Mn₃Pt₃Ni₂ in P4mm, no. 99 by PW91 (remark: not the ground state) -> density of states within about 0.2 eV of the Fermi level 1.049 states/eV per atom, spin polarisation near the Fermi level 2.66 %, largest spin moment on one atom 3.096 μB
Hf₂Ti₂VN₅ in I4/mmm, no. 139, -1% (001) biaxial strain by DFT-PBEsol -> density of states within about 0.2 eV of the Fermi level 0.465 states/eV per atom, energy relative to the unstrained cell 4.687 meV/atom, mean in-plane stress, positive in tension -7.486 GPa
TiSSe, sheet by DFT-r2SCAN -> density of states within about 0.2 eV of the Fermi level 0.181 states/eV per atom, mean in-plane Young's modulus of the sheet 63.67 N/m
europium digermanide in P6/mmm, no. 191, +2% (0001) biaxial strain by DFT (LDA) (remark: doubtful) -> density of states within about 0.2 eV of the Fermi level 0.820 states/eV per atom, spin polarisation near the Fermi level 51.76 %
Ca₂Pb₃Sn₃ in P4̄m2, no. 115 by PBE+D3(BJ) (remark: doubtful) -> density of states within about 0.2 eV of the Fermi level 0.426 states/eV per atom
Ag3Cu3Sn2 in Pm, -1% uniaxial strain along [001] by PBE+D3(BJ) -> density of states within about 0.2 eV of the Fermi level 0.258 states/eV per atom
B2 titanium aluminide in Pm3̄m, no. 221 by DFT (LDA) -> density of states within about 0.2 eV of the Fermi level 1.162 states/eV per atom, mean Fermi velocity 2.706 10⁵ m/s, Drude plasma energy (mean over directions) 4.305 eV, resistivity times mean free path, ρλ (mean over directions) 8.252 10⁻¹⁶ Ω m²
WMo₂ in Fmmm, no. 69, +2% (100) biaxial strain by DFT-PBE -> density of states within about 0.2 eV of the Fermi level 0.573 states/eV per atom, mean Fermi velocity 7.209 10⁵ m/s, energy relative to the unstrained cell 20.11 meV/atom, mean in-plane stress, positive in tension 10.08 GPa
L12 PtNi3 in Pm-3m, at 4 GPa by DFT-PBE -> density of states within about 0.2 eV of the Fermi level 1.558 states/eV per atom, spin polarisation near the Fermi level -68.41 %, largest spin moment on one atom 0.716 μB
HfRuNiSi₂ in I4̄m2, no. 119 by SCAN -> density of states within about 0.2 eV of the Fermi level 0.418 states/eV per atom
LaIr3Pb2 in P6/mmm by optB86b-vdW -> density of states within about 0.2 eV of the Fermi level 0.549 states/eV per atom
NbSSe in R3m, no. 160, biaxially strained by +1.6% in the (0001) plane, cell otherwise fixed by PBE+D3(BJ) -> density of states within about 0.2 eV of the Fermi level 0.938 states/eV per atom, mean Fermi velocity 2.193 10⁵ m/s, energy relative to the unstrained cell 6.439 meV/atom, mean in-plane stress, positive in tension 3.347 GPa
AuCuPtSn in F4̄3m, no. 216 by DFT-PBEsol -> density of states within about 0.2 eV of the Fermi level 0.409 states/eV per atom, mean Fermi velocity 8.669 10⁵ m/s
Sb₂AlP₂As in P3m1, no. 156, with the lattice vectors of In₂AlP₂As by DFT-PBEsol -> density of states within about 0.2 eV of the Fermi level 0.381 states/eV per atom
Hf3Si2 in P63/mmc by DFT-PBE -> density of states within about 0.2 eV of the Fermi level 0.569 states/eV per atom
MgY₂C₂ in P6̄m2, no. 187 by DFT-r2SCAN (remark: doubtful) -> density of states within about 0.2 eV of the Fermi level 0.055 states/eV per atom
ZrMoN₂ in P3̄m1, no. 164 by DFT (LDA) -> density of states within about 0.2 eV of the Fermi level 0.316 states/eV per atom, mean Fermi velocity 3.708 10⁵ m/s
InAlAsSb in P3m1, no. 156, uniaxial strain ε = -3% along [112̄0] by DFT-PBEsol -> density of states within about 0.2 eV of the Fermi level 0.054 states/eV per atom
tungsten mononitride in P6₃/mmc, no. 194, -4.5% (0001) biaxial strain by DFT-PBEsol -> density of states within about 0.2 eV of the Fermi level 0.370 states/eV per atom, energy relative to the unstrained cell 117.5 meV/atom, mean in-plane stress, positive in tension -45.10 GPa
CdSnO₂ in P4/nmm, no. 129 by rev-vdW-DF2 -> density of states within about 0.2 eV of the Fermi level 0.188 states/eV per atom
Ga₂NP in P3m1, no. 156, +2% (0001) biaxial strain by SCAN -> density of states within about 0.2 eV of the Fermi level 0.063 states/eV per atom
NbWS₂Se₂, two-dimensional (2D) nanosheet by GFN1-xTB (tight binding) (remark: doubtful: it relaxed to a cell whose proportions differ from the given one's by over 8%) -> density of states within about 0.2 eV of the Fermi level 0.389 states/eV per atom
TiSnS₄ in Cmmm, no. 65, with the lattice vectors of HfSnS₄ by DFT-PBEsol (remark: doubtful) -> density of states within about 0.2 eV of the Fermi level 0.151 states/eV per atom
ZrBrCl in P4/nmm, no. 129 by DFT-PBE -> density of states within about 0.2 eV of the Fermi level 1.557 states/eV per atom
PtAu in P6̄m2, no. 187, uniaxial strain ε = +0.5% along [0001] by WC -> density of states within about 0.2 eV of the Fermi level 0.511 states/eV per atom, mean Fermi velocity 7.289 10⁵ m/s
Cr₂Au in I4/mmm, no. 139 by optB88-vdW (remark: doubtful) -> density of states within about 0.2 eV of the Fermi level 1.190 states/eV per atom, mean Fermi velocity 2.657 10⁵ m/s
Ge₂S₃Se in P3m1, no. 156, P = 1 GPa by DFT-PBE -> density of states within about 0.2 eV of the Fermi level 0.145 states/eV per atom
ZrTi2NiSi4 in Pm, +3% shear strain between [100] and [010] by DFT-r2SCAN -> density of states within about 0.2 eV of the Fermi level 0.517 states/eV per atom
MgCu2-type SrAl2 in Fd-3m by DFT-r2SCAN -> density of states within about 0.2 eV of the Fermi level 0.436 states/eV per atom
RuIr in P4/mmm, no. 123, +2.25% (001) biaxial strain by DFT-PBE -> density of states within about 0.2 eV of the Fermi level 1.014 states/eV per atom, mean Fermi velocity 6.385 10⁵ m/s, energy relative to the unstrained cell 23.21 meV/atom, mean in-plane stress, positive in tension 12.04 GPa
Nb₂CAs MAX phase, +1.2% (0001) biaxial strain by LDA+SOC -> density of states within about 0.2 eV of the Fermi level 0.339 states/eV per atom
Sr₂TiNbO₆ in P4/mmm, no. 123 by DFT (LDA) -> density of states within about 0.2 eV of the Fermi level 0.199 states/eV per atom